{"compound": "3R-copper(I) aluminate", "method": "r2SCANh", "calculated smallest valence-to-conduction band separation at the same k-point [eV]": 3.67, "theoretical density [g/cm^3]": 5.17, "E_hull (compound itself excluded from the hull) [meV atom⁻¹]": -33, "observed": "density 5.104 g/cm³ (rhombohedral, X-ray)"}
{"compound": "Br₇Cu₂H₄Mg₂N", "space_group": "Pc", "method": "HSEsol", "net spin moment [μ_B/atom]": 0.00}